{"compound": "ferroelectric orthorhombic hafnium oxide", "system": "silicon–magnesium defect pair (Si_Hf–Mg_Hf)", "method": "HSE06 hybrid DFT", "metastable double acceptor level (-/2-) above Ev [eV]": 1.40, "metastable double acceptor level (-/2-) below Ec [eV]": 4.68}
{"compound": "Ag2Ga2Se3S", "space_group": "C2", "method": "r2SCAN with HSE06 band edges", "Fermi-level limit for hole doping measured upward from the top of the valence band [eV]": -0.16, "n-type pinning energy below the conduction band minimum [eV]": 0.36}
{"compound": "AgCuAl2Se4", "space_group": "I-42m", "system": "Ag vacancy, in the growth that favours it most", "method": "r2SCAN with HSE06 band edges", "formation energy in the 0 charge state with the Fermi level at the valence band maximum [eV]": 0.37, "formation energy in the -1 charge state with the Fermi level at the valence band maximum [eV]": 0.51}
{"compound": "rhombohedral MgZnSeS", "space_group": "R3m, rhombohedral", "system": "neutral selenium vacancy (V_Se), selenium-rich environment", "method": "r2SCAN meta-GGA", "unrelaxed E_form [eV]": 4.65, "net magnetic moment change Δμ [μ_B]": 0.0}
{"compound": "monoclinic magnesium tungstate", "system": "niobium dopant on a tungsten site (Nb_W)", "method": "HSE06 hybrid DFT", "acceptor level (0/-) above Ev [eV]": 1.03, "acceptor level (0/-) below Ec [eV]": 3.82}
{"compound": "GdOBr", "space_group": "P4/nmm", "system": "neutral Br vacancy, Br-rich", "method": "r2SCAN+rVV10", "ΔEf [eV]": 4.23}
{"compound": "MoO3", "space_group": "Pna21", "system": "interstitial H, in the growth that favours it most", "method": "r2SCAN with HSE06 band edges", "remark": "further charges may be stable", "formation energy in the +1 charge state with the Fermi level at the valence band maximum [eV]": -2.17}
{"compound": "monoclinic AgInP₂O₇ (silver indium diphosphate)", "space_group": "P2₁/c, monoclinic", "system": "(001) face, top layer a half-occupied layer of O, then a half-occupied layer of O, P, P, O, O, a half-occupied layer of O, a half-occupied layer of O, O, Ag, 2 In, Ag, O, 2 O, 2 O, O, O, P, P, P, P, O, O, 2 O, 2 O and O, from the bulk band edges", "method": "HSE06 hybrid DFT", "E_vac − E_VBM [eV]": 11.14}